Calculated properties

- cadmium tin fluoride (CdSnF$_6$) (space group R$\bar{3}$), neutral Cd vacancy (V$_{Cd}$), 32-atom cell: PBE net spin magnetisation per cell 2.001 μB, largest atomic spin magnetic moment 0.193 μB
- Ba2ScTaO6 (space group P4/mmm), N substituting for O (next to 1 Ta), 1 in 24: r²SCAN+D3(BJ) net spin magnetisation per cell 1 μB, largest atomic spin magnetic moment 0.518 μB
- lanthanum platinum nickel silicide (LaPtNiSi$_2$) (space group I4mm), (100) face, 4.2 Å film: PBEsol density of states within about 0.2 eV of the Fermi energy 1.004 states/eV per atom
- MnS (space group I-4m2), Ga substituting for Mn, 1 in 16: PBE net spin magnetisation per cell 4 μB, largest atomic spin magnetic moment 3.844 μB
- Bi$_3$SbSeTe$_5$ (space group Cm): HSE06@PBE computed energy gap 0.34 eV
- niobium carbide (NbC) (space group F$\bar{4}$3m), Sb substitutional on Nb (Sb$_{Nb}$), 1 in 16: PBE density of states within about 0.4 eV of the Fermi energy 0.479 states/eV per atom
- tantalum vanadium boride (Ta$_2$VB$_6$) (space group R$\bar{3}$m): PET-MAD-S 1.6 (machine-learned potential) volume per atom 8.7 Å3/atom
- Sc8AlInN10 (space group P-1): PBE E$_f$ -1.57 eV atom⁻¹
- tungsten molybdenum silicide (W$_2$MoSi$_6$) (space group C222), (001) face, 6.6 Å film: r2SCAN work function Φ 4.25 eV
- Bi$_4$Sb$_2$Se$_3$Te$_6$ (space group Cm): PBE+D3(BJ) E$_f$ -0.25 eV atom⁻¹
- calcium nickel hydride (CaNiH$_3$) (space group R$\bar{3}$m), Cd substitutional on Ca (Cd$_{Ca}$), 1 in 7: PBEsol substitution energy E$_{sub}$ 2.88 eV
- intermetallic Ga$_2$Al$_3$ (010) (space group C2/m), 5.9 Å film: r2SCAN (remark: doubtful: it includes the strain energy of another functional's geometry) surface formation energy 0.78 J m⁻²